formula  space group  case  theory  remark  IP [eV]
rock-salt MgS(110) surface  Fm-3m  MgS-terminated, with MgS beneath, from the bulk band edges  HSE06  -  6.06
Bi4O7  P-1  (110) surface, ending in Bi over O, from the bulk band edges  r2SCAN  -  5.14
Y2(CN2)3(11-20) surface  R-3c  CN4-terminated, with 2 C beneath, from the bulk band edges  r2SCAN  -  7.01
Ba2Sn  Pnma  (101) surface, ending in BaSn over Ba, from the bulk band edges  HSE06  -  2.66
KLuS2(10-14) surface  R-3m  S-terminated, with KLu beneath, from the bulk band edges  r2SCAN  -  4.93
SrZnV2O7  P21/c  (10-1) surface, ending in O over ZnO and VO, from the bulk band edges  r2SCAN  -  7.45
Ba3In2O6  I4/mmm  (101) surface, ending in InO over O, from the bulk band edges  HSE06  -  4.89
double perovskite Ba2MgWO6  Fm-3m  (110) surface, ending in 2 O over Ba2MgWO2, from the bulk band edges  r2SCAN  -  6.22
MgCd4Te5(001) surface  I-4m2  terminated by a half layer of Cd, with Te, Cd, Te, Cd, Te and Cd beneath, from the bulk band edges  HSE06  -  5.61
C3H6N7NaO2  C2/c  (11-2) surface, ending in half a plane of Na2H6 over CH2NO2, from the bulk band edges  HSE06  -  7.02
NiNb2O6(010) surface  Pbcn  terminated by 6 O, with Ni beneath, from the bulk band edges  HSE06  -  8.92
monoclinic KErW2O8(001) surface  -  O-terminated, with O, O and O beneath, from the bulk band edges  HSE06  4f levels left out  8.62
Ag2Cu(NO3)4(100) surface  P-1  terminated by 2 O (out of NO3), with NO, a half layer of O and N beneath, from the bulk band edges  HSE06  -  8.09
BaCaGa4O8(110) surface  Imm2  O-terminated, with GaO beneath, from the bulk band edges  HSE06  -  8.01
Bi2(CO3)3(111) surface  I213  terminated by 3 O, with 3 O and 3 O beneath, from the bulk band edges  r2SCAN  -  7.53
AgTaF6(001) surface  P42/mcm  terminated by a half layer of Ag, with 2 F beneath, from the bulk band edges  r2SCAN  -  7.39